Computed values

compound	space group	system	functional	result	expt.
Mn2TaSe6	P-31m	-	r2SCAN	average volume per atom 23 Å3/atom	-
Zr2Co2Zn	P4/mbm	(310) slab	r2SCAN	electron work function 3.9 eV	-
SrSiO3	P-1	-	DD-r²SCANH with spin-orbit coupling	calculated band gap 8.3 eV	-
Ag2In2SeS3	C2	neutral Ag-site vacancy, Ag-rich	r²SCAN+rVV10	E_f 0.9 eV	-
aragonite-type SrCO3	-	-	r²SCAN+rVV10	ρ 3.87 g cm⁻³; energy above the lowest-energy combination of other phases -465 meV atom⁻¹; atomisation energy per atom 6.15 eV per atom	density 3.76 g/cm³ (strontianite)
Cu16Cd7NiSn8Te16S16	Fmm2	-	r²SCAN+rVV10	ρ 5.62 g cm⁻³; energy above the lowest-energy combination of other phases 64 meV atom⁻¹; atomisation energy per atom 3.41 eV per atom; DOS(EF) 0.04 per eV per atom	-
Y4PtCu3	Pmm2	-	LDA	heat of formation -0.5 eV per atom	-
ZnPSeS2	C2/m	-	r²SCAN+D4	ρ 3.76 g cm⁻³; energy above the lowest-energy combination of other phases 7 meV atom⁻¹	-